Calculated properties

When amorphous Si₀.₁₃Te₀.₃₇Se₀.₅ is calculated with r²SCAN with HSE06's shift (remark: a learned potential made the glass), the n(1550 nm) is 3.257.
When amorphous In₀.₇₂Ga₀.₁₂Sn₀.₀₉Zn₀.₀₇O₁.₅₁ is calculated with r2SCAN (remark: a learned potential made the glass), the ε_s is 15.5.
When amorphous Si53Zn18B16Al13 oxide is calculated with r²SCAN+rVV10 (remark: a learned potential made the glass), the dens. is 2.629 g/cm3, the modulus of elasticity in tension is 59.0 GPa, the mean number of nearest neighbours around a cation is 3.92, the bond length (mean) is 1.690 Å and the formation energy is -2.72 eV atom⁻¹.
We ran r²SCAN+D3 on amorphous Ge31Se58S11 (remark: a learned potential made the glass) and found that its formation energy is -0.183 eV atom⁻¹.
We ran r²SCAN with HSE06's shift on amorphous Ta₀.₅₉W₀.₂₇Nb₀.₁₄O₂.₆₃₅ (remark: a learned potential made the glass) and found that its computed Tauc band gap is 4.05 eV and its n(633 nm) is 2.109.
We ran r2SCAN on amorphous Zn₀.₄₆Si₀.₁₉In₀.₁₈Mg₀.₁₇O₁.₂₈ (remark: a learned potential made the glass) and found that its ε_s is 10.5.
When amorphous Ge₀.₃₃Sb₀.₀₇Se₀.₆ is calculated with r²SCAN+D3 (remark: a learned potential made the glass), the formation energy is -0.180 eV atom⁻¹.
We ran r²SCAN with HSE06's shift on amorphous B47Al33Si20 oxide (remark: a learned potential made the glass) and found that its computed Tauc band gap is 7.10 eV and its n(633 nm) is 1.518.
When amorphous Ge₀.₁₈Sb₀.₁₃Te₀.₁₈Se₀.₅₁ is calculated with r²SCAN+rVV10 (remark: a learned potential made the glass), the dens. is 4.802 g/cm3, the modulus of elasticity in tension is 17.6 GPa, the mean coordination number is 2.52, the bond length (mean) is 2.524 Å and the formation energy is -0.141 eV atom⁻¹.
When amorphous Ge₀.₄₂Sb₀.₂₃Te₀.₂₈Se₀.₀₇ is calculated with r²SCAN with HSE06's shift (remark: a learned potential made the glass; this method failed a lab check: Tauc gap, between like materials), the computed Tauc band gap is 0.433 eV.
When amorphous Sn₀.₅₄Ga₀.₂₂In₀.₁₅Zn₀.₀₉O₁.₇₂₅ is calculated with r²SCAN+rVV10 (remark: a learned potential made the glass), the dens. is 6.398 g/cm3, the modulus of elasticity in tension is 125 GPa, the mean number of nearest neighbours around a cation is 5.50, the bond length (mean) is 2.046 Å and the formation energy is -1.80 eV atom⁻¹.
When amorphous Zr70Sr30 oxide is calculated with r2SCAN (remark: a learned potential made the glass), the ε_s is 20.0.